Simulation summary

| formula | symmetry | system | method | remark | ΔEf [eV] |
|---|---|---|---|---|---|
| CoPtNi6 | P-6m2 | neutral Ni vacancy (site 2 of 2), relative to the pure elements, supercell of 24 atoms | GGA-PBEsol | - | 1.5 |
| RbBeF3 | P212121 | neutral F vacancy (site 3 of 3), relative to the pure elements, supercell of 40 atoms | HSE | - | 7.0 |
| CeCo2P2 | I4/mmm | neutral Ce vacancy, 25-atom cell, from the pure elements | r²SCAN | doubtful: it includes the strain energy of another functional's geometry | 4.0 |
| Ge7Si5 | Pm | neutral Ge-on-Si antisite (site 1 of 5), 24-atom cell, Ge-rich | MS2 | doubtful: it includes the strain energy of another functional's geometry | 0.0 |
| TaMoCuAl8 | Cm | neutral antisite Cu on the Al sublattice (next to 8 Al, 1 Mo and 3 Ta), relative to the pure elements, supercell of 33 atoms | MACE-MPA-0 (machine-learned potential) | - | 0.4 |
| La2RhGe | Amm2 | neutral Rh vacancy, 24-atom cell, from the pure elements | PET-MAD-S 1.6 (machine-learned potential) | - | 1.5 |
| Ti3MoAl2 | P-3m1 | neutral antisite Mo on the Al sublattice, relative to the pure elements, supercell of 54 atoms | HSE | doubtful: it includes the strain energy of another functional's geometry | 0.5 |
| Ta5W2VC8 | Cm | neutral Ta vacancy (site 1 of 5), relative to the pure elements, supercell of 48 atoms | GGA-PBEsol | - | 4.2 |